* H/Ge(001)-(2×1), reaction SiH2Cl2(g) + H* → SiHCl2* + H2(g) (exchange with a surface group; the two bonds swap partners) at a surface Ge atom, 2.56 nm² surface cell: r2SCAN+rVV10 bond distance of the new Si-Ge bond in the product state 2.37 Å
* Si dangling bond (backed by one Ge, one O and one Si) with P in place of the Si near the interface of HfO2/SiO2 on Si0.75Ge0.25(001) strained to Si, 0.6 Å deep in Si$_{0.75}$Ge$_{0.25}$, from interface 1 at its top (001) face bordering SiO$_2$: HSE06 hybrid DFT (remark: one site in one model; not checked against measurements) passivation reaction energy (negative if exothermic) exchanging atoms with black P and Si (Fermi level at mid-gap of Si0.75Ge0.25) -0.30 eV
* rutile TiO2 with 1 Al for Ti and 1 interstitial H in 8 formula units, lowest arrangement found, (001) film at +2% biaxial strain, space group P1, the ideal rutile cell's axes a ≤ b: r2SCAN+rVV10 (remark: this method missed its lab check; r2SCAN+rVV10 missed a lab check of how strain shifts anatase's soft mode; undoped rutile TiO2 comes out much too soft) ω$_{soft}$ (E ∥ a) 46 cm⁻¹, frequency of the soft mode polarized along b 105 cm⁻¹, frequency of the soft mode polarized along c 98 cm⁻¹, ratio of the soft-mode dielectric strength to the ionic permittivity along a 0.21, soft-mode fraction of the ionic dielectric tensor component ε$_{ion}$,bb 0.20, soft-mode fraction of the ionic dielectric constant along c 0.49
* theta-Al$_2$O$_3$, N-for-O substitution, charge 0, spin 1/2, on the O site with 3 Al at a mean 1.79 Å, about Cs symmetry, nucleus: Al with 3 O at 1.75 to 1.79 Å and 1 N at 1.82 Å, 1.82 Å from the atom with the most spin, mean of 2 alike: r2SCAN on HSE06 geometries ²⁷Al C$_Q$ 5.59 MHz, spin-up minus spin-down electron count in the atom's Voronoi cell 0.002 electrons